Computed values

formula	system	theory	remark	result
monoclinic HfO₂(001) sandwiched between TaN(001) electrodes	O atom (bonded to 4 Hf at 2.12 to 2.21 Å; 2.6 Å from the defect's centre; 4.6 Å into the monoclinic HfO2(001) from the electrode's outer plane) at an O vacancy (2.0 Å into the monoclinic HfO2(001) from the electrode's outer plane) in a stack	PBEsol ΔSCF on r2SCAN geometries	atoms' shifts narrowly missed their lab check; one small model of the interface; the stack has a lower, rebuilt form; atoms move off their sites; the shift's zero is unsure by a few tenths of an eV	core-level O 1s binding-energy shift (relative to the mean line 3 to 5.5 Å from the metal in the monoclinic HfO2(001) without the defect) 0.60 eV; initial-state part of the O 1s shift (relative to the mean line 3 to 5.5 Å from the metal in the monoclinic HfO2(001) without the defect) 0.40 eV; final-state (screening) part of the O 1s shift (relative to the mean line 3 to 5.5 Å from the metal in the monoclinic HfO2(001) without the defect) 0.20 eV
hydroxylated wurtzite ZnO(0001) (5.6 bridging OH/nm²)	O atom (bonded to H and C, and to Zn of the surface; accepting an H bond from O, donating an H bond to O) of intact adsorbed acetylacetone (enol), adsorbate coverage of 0.92 per nm²	PBEsol ΔSCF on r2SCAN+rVV10 geometries	not checked against measurements; the slab has an unscreened polarization field; at best metastable, as a reacted form is lower; a bond of the surface opens	core-level O 1s binding-energy shift (relative to O bonded to H and C in gaseous Hacac) -3.11 eV
amorphous In-Ga-Zn oxide (In:Ga:Zn = 3:1:2)	O atom (of a hydroxyl; neighbours Zn at 2.07 Å (which has 4 O), Zn at 2.07 Å (4 O), In at 2.26 Å (6 O); H at 0.967 Å; 0.97 Å from the defect) at an O vacancy holding two H (charge +2; as one H on metal and a hydroxyl; the missing O was bonded to 4 In; nearest metals In at 2.1 Å, In at 2.3 Å, In at 2.3 Å, In at 2.6 Å and Ga at 3.5 Å)	r2SCAN ΔSCF	a learned potential made the glass; without the cell's charged background, about 0.2 eV higher per unit of positive charge	core-level O 1s binding-energy shift (relative to its element's mean in the defect-free film) 1.89 eV
OH-terminated Si(111) (one OH per surface Si atom)	O atom (in Cl2MoO2; bonded to Mo, and to 2 Si of the surface) of reacted MoO2Cl2 (split into Cl2MoO (on O) and O (on Si)), adsorbate coverage of 0.87 per nm²	r2SCAN ΔSCF on r2SCAN+rVV10 geometries	not checked against measurements; an idealized termination; other products may be lower	core-level O 1s binding-energy shift (relative to O bonded to Mo in gaseous MoO2Cl2) -2.31 eV; initial-state part of the O 1s shift (relative to O bonded to Mo in gaseous MoO2Cl2) -0.98 eV; final-state (screening) part of the O 1s shift (relative to O bonded to Mo in gaseous MoO2Cl2) -1.33 eV
bare anatase-phase TiO₂ (101) substrate	O atom (bonded to Ru; one of 2 alike) of intact adsorbed RuO4, adsorbate coverage of 0.86 per nm²	PBEsol ΔSCF on r2SCAN+rVV10 geometries	not checked against measurements; less sure, as electrons probably drifted into a level that the hole pulls down	core-level O 1s binding-energy shift (relative to O bonded to Ru in gaseous RuO4) -1.53 eV
amorphous In-Ga oxide (In:Ga = 1:1)	O atom (neighbours Ga at 1.82 Å (which has 4 O), Ga at 2.08 Å (4 O), In at 2.15 Å (6 O), In at 2.27 Å (6 O); 2.36 Å from the defect) at an O vacancy (charge 0; the missing O was bonded to 1 In and 2 Ga; nearest metals In at 1.5 Å, Ga at 1.8 Å, Ga at 2.5 Å, Ga at 3.0 Å and Ga at 3.6 Å)	r2SCAN ΔSCF	not checked against measurements; a learned potential made the glass	core-level O 1s binding-energy shift (relative to its element's mean in the defect-free film) 0.44 eV
non-crystalline In₂O₃	O atom (of a hydroxyl; neighbours In at 2.15 Å (which has 6 O), In at 2.20 Å (6 O), In at 2.29 Å (6 O); H at 0.978 Å; 0.98 Å from the defect) at interstitial H (charge -1; as a hydroxyl; nearest metals In at 2.6 Å, In at 2.7 Å, In at 2.7 Å, In at 2.7 Å and In at 2.9 Å)	LAK ΔSCF on r2SCAN geometries	a learned potential made the glass; it may ionize in a larger cell; metals trap two of the electrons, and in HSE06 such forms are almost never as stable as charge +1; without the cell's charged background, about 0.2 eV higher per unit of positive charge	core-level O 1s binding-energy shift (relative to its element's mean in the defect-free film) 2.01 eV
monoclinic HfO₂(001) film on an amorphous SiO₂ substrate	O atom (bonded to 1 Si at 1.59 Å and 1 Hf at 1.98 Å with an angle of 144°; 4.5 Å from the defect's centre; 1.3 Å into the amorphous SiO2 from the interface) at an O vacancy (charge 0; 0.6 Å into the amorphous SiO2 from the interface) in a stack	r2SCAN ΔSCF on HSE06 geometries	atoms' shifts narrowly missed their lab check; one small model of the interface; includes this model's interface dipole	core-level O 1s binding-energy shift (relative to the mean line inside the monoclinic HfO2 without the defect) -0.07 eV